DFT results

PET-MAD-S 1.6 (machine-learned potential) predicts that Ag2CuIn (P3m1) (-1.5% biaxial strain in the (0001) plane) has an average volume per atom of 17.1 Å³ per atom.